Calculated properties

| formula | symmetry | theory | result |
|---|---|---|---|
| Hf4RuAg3 | P4/mmm, No. 123 | vdW-DF2 | computed band-gap energy 0.00 eV |
| LaRuZn4 | F-43m | r2SCAN | ρ_calc 8.313 g cm⁻³; average nearest-neighbor distance 2.723 angstrom; cell parameter a 7.372 angstrom; mean La-site bond distance (CN = 16) 3.095 angstrom |